DFT results

Mg₄CdZnTi₂ (#123), 2/2 SL / PBEsol / density of states within about 0.4 eV of the Fermi level 0.874 states/eV per atom
Y2SiGe (Amm2), 1 + 1 superlattice / optB86b-vdW / calculated band gap 0.0 eV